Computed values

| Formula | Space group | Theory | Result |
|---|---|---|---|
| Sr2Bi2Te5 | P-3m1, #164 | r²SCAN | atomic volume 37.0 Å³ per atom |
| ThBiSb | P4/nmm, #129 | vdW-DF-cx | atomic volume 30.1 Å³ per atom |
| tungsten hexaazide | P-3, #147 | HSE06+D3 | heat of formation 0.67 eV per atom |
| CaIn5O8 | F-43m, #216 | r²SCAN | incompressibility 139 GPa |